Rb3HSe2O8 [No. 15], holes by r2SCAN+SOC (remark: The holes are so heavy that they may hop rather than move in bands, which the calculation assumes) → Seebeck coefficient α for a doping density of 1e+18/cm³ at 300 K 717 μV/K, Seebeck coefficient α for a doping density of 1e+19/cm³ at 300 K 519 μV/K, Seebeck coefficient α for a doping density of 1e+20/cm³ at 300 K 322 μV/K, Seebeck coefficient α for a doping density of 1e+21/cm³ at 300 K 138 μV/K
HfAsS [No. 71] by DFT (r2SCAN) → maximum phonon energy 42 meV
SmB2C2 [No. 127] by DFT (r2SCAN) → resistivity ρ at 300 K 16 micro-ohm cm
PdGeSeS2 [No. 12] by r2SCAN+rVV10 and r2SCAN → αe 0.201, stabilisation energy of the electron polaron 7.6 meV, polaron effective mass m*p (electron) 0.43 mₑ, Frohlich coupling strength for holes 0.333, hole-polaron binding energy Eb 13 meV, m_pol (holes) 1.2 mₑ
Sn3As4 [No. 215] by DFT (r2SCAN) → NLO coefficient d_powder 237 pm/V, largest second-harmonic generation d coefficient for all-parallel polarisations 324 pm/V, refractive index 3.892, Miller's ratio 0.084 pm/V
BiSbSe3 [No. 62] by r2SCAN+rVV10 → F_vib including zero-point energy at 50 K 18 meV/atom, F_vib including zero-point energy at 100 K 11 meV/atom, F_vib including zero-point energy at 200 K -19 meV/atom, F_vib including zero-point energy at 298 K -60 meV/atom, F_vib including zero-point energy at 600 K -230 meV/atom, F_vib including zero-point energy at 1000 K -517 meV/atom
BaLa2PtO5 [No. 127], at 600 K by DFT (r2SCAN) → lattice thermal conductivity (kL) 1.6 W m⁻¹ K⁻¹, lattice contribution to thermal conductivity in the isotopically pure limit 1.6 W m⁻¹ K⁻¹, lattice contribution to the thermal conductivity with 100 nm grains 1.5 W m⁻¹ K⁻¹, lattice thermal diffusivity αL 0.63 mm²/s, volumetric heat capacity at constant volume 2.51 MJ/(m³ K), specific-heat-weighted anharmonic phonon linewidth in percent of frequency 7.0
kutnohorite CaMn(CO3)2 by r2SCAN+U → root-mean-square displacement of oxygen along the c axis at 298 K 0.122 Å, rms displacement of O perpendicular to c at 298 K 0.099 Å
BeCdSi2As4 [No. 82], holes by HSE06+SOC → Seebeck coefficient α for a doping density of 1e+18/cm³ at 600 K 570 μV/K, Seebeck coefficient α for a doping density of 1e+19/cm³ at 600 K 377 μV/K, Seebeck coefficient α for a doping density of 1e+20/cm³ at 600 K 210 μV/K, Seebeck coefficient α for a doping density of 1e+21/cm³ at 600 K 98 μV/K
Ba2SiN2 [No. 64], holes by r2SCAN+SOC (remark: The undoped crystal's own electrons and holes change the coefficient by 10 μV/K or more up to 10²⁰ per cm³ at 300 K, up to 10²⁰ at 600 K and up to 10²¹ at 900 K, and the second set's often at heavier doping and lower temperature too. Those values, of which some even have their sign reversed, hang on the overlap, and on giving electrons and holes the same relaxation time. r2SCAN can close a real gap) → Seebeck coefficient α for a doping density of 1e+18/cm³ at 300 K 3 μV/K, Seebeck coefficient α for a doping density of 1e+19/cm³ at 300 K 12 μV/K, Seebeck coefficient α for a doping density of 1e+20/cm³ at 300 K 72 μV/K, Seebeck coefficient α for a doping density of 1e+21/cm³ at 300 K 11 μV/K
SiTe2 [No. 122] by r2SCAN+rVV10 and r2SCAN → largest longitudinal piezoelectric stress constant 0.02 C m⁻², highest longitudinal piezoelectric charge constant d 1.7 pC/N, max. piezo charge constant d (shear mode) 10.9 pC/N, magnitude of the hydrostatic piezoelectric strain constant 0.0 pC/N, maximum longitudinal piezoelectric voltage coefficient 19.2 mV m/N, (k_t²)_max 0.0 %
Sc3Se4 [No. 65] by DFT (r2SCAN) → temperature coefficient of resistivity at 300 K 0.37 % per K, specific electrical resistance at 77 K 3.5 micro-ohm cm, lowest 8 nm nanowire resistivity among the three axes at 300 K 48 micro-ohm cm, current-weighted carrier mean free path ℓ (300 K) 9.5 nm, Drude scattering time τ at 300 K 15 fs, electronic thermal conductivity κe at 300 K estimated using the Wiedemann-Franz law 26 W m⁻¹ K⁻¹
KZnAs [No. 194], electrons by r2SCAN+SOC → peak thermoelectric power factor per relaxation time at 300 K for a thermopower magnitude of 100 μV/K or more 1.6 ×10¹⁰ W/(m K² s), peak thermoelectric power factor per relaxation time at 600 K for a thermopower magnitude of 100 μV/K or more 4.5 ×10¹⁰ W/(m K² s)
Ba2PtO3 [No. 71] by DFT (r2SCAN) → energy above the convex hull 0.0 meV/atom, E_coh 5.23 eV/atom, volumetric mass density 8.12 g/cc, ΔEf with SOC -2.184 eV/atom
Sb2S3 [No. 14] by r2SCAN+SOC → ni(900 K) 5e+15 per cm³
FeB2 [No. 62] by DFT (r2SCAN) → F_vib including zero-point energy at 50 K 93 meV/atom, F_vib including zero-point energy at 100 K 93 meV/atom, F_vib including zero-point energy at 200 K 90 meV/atom, F_vib including zero-point energy at 298 K 82 meV/atom, F_vib including zero-point energy at 600 K 28 meV/atom, F_vib including zero-point energy at 1000 K -97 meV/atom